DFT results

Task: estimate the HSE06 + SOC result for holes in MgOs₃B₄ [Cmcm].
Answer: S at carrier concentration 1e+18 cm⁻³ and T = 300 K 0 μV/K, S at carrier concentration 1e+19 cm⁻³ and T = 300 K 0 μV/K, S at carrier concentration 1e+20 cm⁻³ and T = 300 K 0 μV/K and S at carrier concentration 1e+21 cm⁻³ and T = 300 K -4 μV/K

Q: What does HSE06 + SOC give for electrons in Hf₂TlC MAX phase?
A: The S at carrier concentration 1e+20 cm⁻³ and T = 300 K is 1 μV/K.

Task: estimate the HSE06 + SOC result for electrons in HfGeTe [P4/nmm].
Answer: S at carrier concentration 1e+18 cm⁻³ and T = 300 K 2 μV/K, S at carrier concentration 1e+19 cm⁻³ and T = 300 K 2 μV/K and S at carrier concentration 1e+20 cm⁻³ and T = 300 K 2 μV/K

Task: estimate the HSE06 + SOC result for holes in MgNiO₃ [R-3] (remark: The holes are so heavy that they may hop rather than move in bands, which the calculation assumes).
Answer: S at carrier concentration 1e+18 cm⁻³ and T = 300 K 846 μV/K, S at carrier concentration 1e+19 cm⁻³ and T = 300 K 647 μV/K, S at carrier concentration 1e+20 cm⁻³ and T = 300 K 449 μV/K and S at carrier concentration 1e+21 cm⁻³ and T = 300 K 254 μV/K

Q: What does HSE06 + SOC give for holes in 413 MAX phase AlTi₄N₃?
A: The S at carrier concentration 1e+18 cm⁻³ and T = 300 K is 4 μV/K, the S at carrier concentration 1e+19 cm⁻³ and T = 300 K is 4 μV/K and the S at carrier concentration 1e+21 cm⁻³ and T = 300 K is 4 μV/K.

Task: estimate the HSE06 + SOC result for holes in AgPdRhO4 [Imma].
Answer: S at carrier concentration 1e+18 cm⁻³ and T = 300 K 690 μV/K, S at carrier concentration 1e+19 cm⁻³ and T = 300 K 492 μV/K, S at carrier concentration 1e+20 cm⁻³ and T = 300 K 296 μV/K and S at carrier concentration 1e+21 cm⁻³ and T = 300 K 120 μV/K

Q: What does HSE06 + SOC give for holes in PbBi₄Te₇ [P-3m1]?
A: The S at carrier concentration 1e+21 cm⁻³ and T = 300 K is 19 μV/K.

Q: What does r2SCAN + SOC give for holes in Ba₃Ge₂N₂ [P2₁/m] (remark: The undoped crystal's own electrons and holes change the coefficient by 10 μV/K or more up to 10²¹ per cm³ at 300 K, up to 10²¹ at 600 K and up to 10²¹ at 900 K, and the second set's often at heavier doping and lower temperature too. Those values, of which some even have their sign reversed, hang on the overlap, and on giving electrons and holes the same relaxation time. r2SCAN can close a real gap. HSE06 gives these bands no gap)?
A: The S at carrier concentration 1e+20 cm⁻³ and T = 300 K is -6 μV/K.

Q: What does HSE06 + SOC give for electrons in Hf₂Ru₃Sb₂ [R3m]?
A: The S at carrier concentration 1e+18 cm⁻³ and T = 300 K is -756 μV/K, the S at carrier concentration 1e+19 cm⁻³ and T = 300 K is -558 μV/K, the S at carrier concentration 1e+20 cm⁻³ and T = 300 K is -363 μV/K and the S at carrier concentration 1e+21 cm⁻³ and T = 300 K is -188 μV/K.

Q: What does r2SCAN + SOC give for holes in rubidium-intercalated graphite (RbC₈) (remark: The undoped crystal's own electrons and holes change the coefficient by 10 μV/K or more up to 10²¹ per cm³ at 300 K, up to 10²¹ at 600 K and up to 10²¹ at 900 K, and the second set's often at heavier doping and lower temperature too. Those values, of which some even have their sign reversed, hang on the overlap, and on giving electrons and holes the same relaxation time. r2SCAN can close a real gap. HSE06 gives these bands no gap)?
A: The S at carrier concentration 1e+18 cm⁻³ and T = 300 K is -7 μV/K, the S at carrier concentration 1e+19 cm⁻³ and T = 300 K is -7 μV/K and the S at carrier concentration 1e+20 cm⁻³ and T = 300 K is -7 μV/K.

Q: What does HSE06 + SOC give for electrons in SrAlH₅ [Pbcm]?
A: The S at carrier concentration 1e+21 cm⁻³ and T = 300 K is -23 μV/K.

Q: What does HSE06 + SOC give for holes in Sr₃MgPdO₆ [R-3c]?
A: The S at carrier concentration 1e+18 cm⁻³ and T = 300 K is 712 μV/K, the S at carrier concentration 1e+19 cm⁻³ and T = 300 K is 514 μV/K, the S at carrier concentration 1e+20 cm⁻³ and T = 300 K is 316 μV/K and the S at carrier concentration 1e+21 cm⁻³ and T = 300 K is 123 μV/K.